First-principles data

Within HSE06-D3(BJ)//r2SCAN+rVV10, the reaction Zr(acnac)* + F* + Hacnac(g) → Zr(acnac)2* + HF(g) (acnac = 4-iminopent-2-en-2-olate) at a top Zr atom (originally bonded to 6 F; already out on the surface, 6.4 Å from its lattice site) on fluorinated (-111) surface of monoclinic ZrO2 with 18.0 F atoms per nm² (after surface restructuring, in a cell of 1.33 nm²) (remark: not checked against measurements; includes a rearrangement of the surface; the surface has many rebuilt forms, and lower ones may exist; the surface is metastable, as it has a lower form) is found to have a reaction energy of the ligand's uptake of -0.68 eV.

A surface Ta atom (bonded to 10 Ta, and to Cl and Si of the adsorbate; 0.1 Å above the adsorbate-free surface's top heavy atom; one of 2 alike) beside reacted SiH2Cl2 (split into SiH (on Ta), H (on Ta) and 2 × Cl (on Ta)) on bare (110)-oriented tantalum surface (surface coverage 0.81 nm⁻²) was studied in PBEsol ΔSCF on r2SCAN+rVV10 geometries (remark: its lab check passed, but had no case like this; other products may be lower), where its core-level Ta 4f7/2 binding energy (from the Fermi level, calibrated to one measured line) equals 22.16 eV and its core-level Ta 4f7/2 binding-energy shift (relative to the substrate's own line) equals 0.59 eV.

Within ωB97M-V/SMD//B3LYP-D4 with 12 explicit outer waters, the one-electron reduction of aqueous [Cu(H3SiO4)2(H2O)3] to [Cu(H3SiO4)2]⁻ and 3 H2O (ligand, in any protonation state: silicate) (remark: the method's mean absolute error on like measurements is 0.19 V) is found to have a standard reduction potential vs SHE of 0.05 V.

Within r2SCAN+rVV10, an N atom (in C16H41HfN4; bonded to 2 C and Hf; one of 3 alike) of reacted Hf(NEt2)4 (turned into C16H41HfN4 (with H from the slab, on O)) on (2×1)-reconstructed Si(100) surface with one Si–OH and one Si–H per dimer, all Si–OH on the same side of the row (surface coverage 0.42 nm⁻²) (remark: the surface is metastable, as it has a lower form; other products may be lower) is found to have a shortest bond length N-C of 1.46 Å, a longest bond length N-C of 1.47 Å, a bond length N-Hf of 2.03 Å and a height above the adsorbate-free surface's top heavy atom of 2.8 Å.

Within r2SCAN+rVV10, (Al, Nb) co-doped monoclinic HfO2 (P21/c) with 6.25% Al and 6.25% Nb on the cation sites (coherent with the (001) plane of the polar phase at +2% biaxial strain, in its own most stable orientation, one SQS supercell (Hf28Al2Nb2O64)) is found to have a mean bond length of Al of 1.941 Å and a mean bond length of Nb of 2.035 Å.

Within ωB97M-V/SMD//B3LYP-D4 with 12 explicit outer waters, [Ru(C3H4N2)3(H2O)3]³⁺ in aqueous solution (octahedral, doublet, ligand bound by 3 ring N, protonated at ring N ×3; ligand, in any protonation state: imidazole) is found to have a total intrinsic atomic orbital charge on the outer waters of 0.69 e.

Within r2SCAN, a Zn atom (neighbours O at 1.94, 2.03, 2.04 and 2.47 Å; H at 1.60 Å; nearest metal Zn at 2.92 Å; 1.6 Å from the defect) at interstitial H (charge -1; as H on metal; nearest metals Zn at 1.6 Å, Zn at 2.0 Å, Zn at 2.4 Å, Ga at 2.5 Å and Ga at 2.9 Å) in amorphous Ga-Zn oxide (Ga:Zn = 1:2) (remark: not checked against measurements; a learned potential made the glass; usually not the lowest form at this charge; includes a lasting rearrangement of the glass; without the cell's charged background, about 0.2 eV higher per unit of positive charge; with the core hole its sign may differ) is found to have an initial-state Zn 1s binding-energy shift (relative to its element's mean in the defect-free film) of 0.25 eV and an initial-state Zn 1s binding-energy shift (relative to the same atom without the defect) of 0.61 eV.

Within r2SCAN, a Ga atom (with a share of the trapped electrons; neighbours O at 1.81, 1.89 and 1.91 Å; nearest metal In at 2.48 Å; 2.23 Å from the defect) at an O vacancy holding one H (charge -1; as H on metal; the missing O was bonded to 1 In and 2 Ga; nearest metals In at 1.8 Å, Ga at 2.0 Å, Ga at 2.2 Å, Ga at 3.3 Å and Ga at 3.5 Å) in amorphous indium gallium oxide with an atomic In:Ga ratio of 1:5 (remark: such values missed their lab check; a learned potential made the glass; metals trap two of the electrons, and in HSE06 such forms are almost never as stable as charge +1) is found to have a quadrupole coupling C_Q of ⁷¹Ga of -24.4 MHz and a field-gradient asymmetry η of 0.18.

Within r2SCAN-D4/SMD//B3LYP-D4, the aqueous cleavage of the Si-O bond of Si(OH)F2-OSiH3 (a cluster model of SiO2) by H3PO4 (4 further explicit waters, etchant at 1 mol/L, associative path) (remark: this method missed its lab check; in ωB97M-V/SMD it lies below a neighboring minimum, so is no barrier from that side) is found to have a Gibbs energy of the second transition state relative to the separated reactants (H transfer, 25 °C) of 29.0 kJ/mol.

Within HSE06 ΔSCF, an O atom (bonded to 1 Al at 1.74 Å and 2 Hf at 2.07 to 2.12 Å; 2.3 Å from the defect's centre; 0.5 Å into the amorphous Al2O3 from the interface) at an O vacancy (charge 0; 1.9 Å into the amorphous Al2O3 from the interface) in a stack of amorphous HfO2 film on amorphous Al2O3 (remark: atoms' shifts narrowly missed their lab check; one small model of the interface) is found to have a core-level O 1s binding-energy shift (relative to the mean line inside the amorphous Al2O3 without the defect) of -0.14 eV.

gaseous Hf(NCO) (name: (isocyanato)hafnium) was studied in binary-encounter-Bethe (BEB) theory on G0W0 levels//ωB97X-D3(BJ) (remark: not checked against measurements), where its total electron-impact ionization cross section at 50 eV equals 10.7 Å², its total electron-impact ionization cross section at 70 eV equals 10.9 Å², its total electron-impact ionization cross section at 100 eV equals 10.4 Å², its total electron-impact ionization cross section at 200 eV equals 8.19 Å², its total electron-impact ionization cross section at 500 eV equals 4.82 Å² and its total electron-impact ionization cross section at 1000 eV equals 2.93 Å².

Within r2SCAN-D4/SMD//B3LYP-D4, the aqueous-phase scission of the Si–Si bond in SiH3-SiH3 (a molecular model of silicon) by NH3 (explicit solvation by 3 extra waters, 1 molar etchant, direct channel, not via an adduct) (remark: this method missed its lab check; no saddle was found, so a constrained structure stands in for it) is found to have a Gibbs energy of the second transition state relative to the separated reactants (Si-O forms, 25 °C) of 145.2 kJ/mol.

Within harmonic transition-state theory on r2SCAN+rVV10//rev-vdW-DF2, the elementary step SiH2Cl2* → SiH2Cl* + Cl* on the Pt-precovered (17.7 per nm²) Si-terminated PtSi(011) surface, axes b < a < c (supercell area of 1.58 nm²) (remark: the same calculation in rev-vdW-DF2 missed its lab check on clean surfaces' barriers; the path may rise further; only an estimate, as no saddle converged; further bonds break past the saddle) is found to have a log10 of the reaction probability per collision from the gas (300 °C) of 0.0.

Within r2SCAN, a Ga atom (bonded to 4 O; to 5 O without the defect; 2.21 Å from the defect) at an O vacancy holding one H (charge +1; as H on metal; the missing O was bonded to 2 Ga and 2 Zn; nearest metals Ga at 2.2 Å, Zn at 2.4 Å, Ga at 2.4 Å, Zn at 2.6 Å and Ga at 3.5 Å) in amorphous gallium zinc oxide with an atomic Ga:Zn ratio of 2:1 (remark: not checked against measurements; a learned potential made the glass; without the cell's charged background, about 0.2 eV higher per unit of positive charge; with the core hole its sign may differ) is found to have an initial-state Ga 1s binding-energy shift (relative to its element's mean in the defect-free film) of -0.20 eV and an initial-state Ga 1s binding-energy shift (relative to the same atom without the defect) of 0.20 eV.

Within HSE06, C on O's site next to Si on Al's site in alpha-Al2O3 [R-3c] (charge +2, spin 1/2, about C1 symmetry, nucleus: Si with 5 O at 1.78 to 1.92 Å and 1 C at 1.87 Å, part of the defect, 1.87 Å from the atom with the most spin) (remark: the isotropic part lacks core polarization) is found to have an isotropic ²⁹Si hyperfine coupling a of 40.9 MHz and an axial ²⁹Si hyperfine coupling b (A∥ = a + 2b) of 0.72 MHz.

Within DD-PBE0 on HSE06 geometries, the Y_Hf–P_Si complex in HfSiO4 [I4_1/amd, #141] (charge +1, spin 1/2, about Cs symmetry, nucleus: O with 1 Si at 1.63 Å and 2 Hf at 2.13 to 2.26 Å, 2.7 Å from the atom with the most spin, mean of 2 alike) is found to have an isotropic ¹⁷O hyperfine coupling a of -5.15 MHz, an axial ¹⁷O hyperfine coupling b (A∥ = a + 2b) of -6.84 MHz, a quadrupole coupling eQVzz/h of ¹⁷O of -2.55 MHz and a net spin on the atom (in its Voronoi cell) of 0.037 electrons.